DFT (r2SCAN) predicts that tetragonal YInF6 (P4/mmm) (-1.5% biaxial strain parallel to (110)) (remark: doubtful) has a reciprocal of the direction-averaged inverse hole effective mass of 3.434 m_e.
PBE+D3(BJ) predicts that tetragonal SnCdO2 (P4mm) (remark: doubtful) has a reciprocal of the direction-averaged inverse hole effective mass of 0.606 m_e.
DFT-LDA predicts that WMoO6 (P4cc) (-1% biaxial strain in the (001) plane) (remark: doubtful) has a reciprocal of the direction-averaged inverse hole effective mass of 1.335 m_e.
PBEsol+D3 gives monoclinic CaCdI4 (C2/m) (remark: doubtful) a reciprocal of the direction-averaged inverse hole effective mass of 0.860 m_e.
DFT (PBEsol) predicts that monoclinic ordered Ge0.5Si0.5O2 (P2_1) (+1.5% biaxial strain parallel to (001)) has a reciprocal of the direction-averaged inverse hole effective mass of 2.743 m_e, an energy difference ΔE with respect to the unstrained lattice of 0.612 meV/atom and a mean in-plane stress (negative in compression) of 0.692 GPa.
GFN1-xTB (tight binding) gives a sheet of W2Mo2S5Se3 (remark: doubtful) a reciprocal of the direction-averaged inverse hole effective mass of 1.511 m_e.
DFT (PBE) predicts that Ba2ScTaO6 (P4/mmm) (-1.2% biaxial strain in the (001) plane) (remark: doubtful) has a reciprocal of the direction-averaged inverse hole effective mass of 1.662 m_e.
DFT (PBE) gives cubic ordered Ba0.75Sr0.25O (Pm-3m) (uniaxially strained by +3% along [001]) a reciprocal of the direction-averaged inverse hole effective mass of 0.963 m_e and a tension-positive uniaxial stress of 2.471 GPa.